r2SCAN predicts that Hf2Ta2C3 [C2/m, monoclinic] has a volume of 13.3 Å³/atom.
r2SCAN predicts that a CuHg2AlS4(110) slab [I-4, tetragonal] (outermost layer half a plane of CuHg, subsurface S) has an outer atoms move out from slab middle (Cu) of -0.80 Å and an outer atoms move out from slab middle (Hg) of -0.77 Å.